Calculated properties

orthorhombic ordered Mg0.25Cd0.25Zn0.5O (space group Pmm2) / r2SCAN meta-GGA / effective mass of electrons: 0.22 m0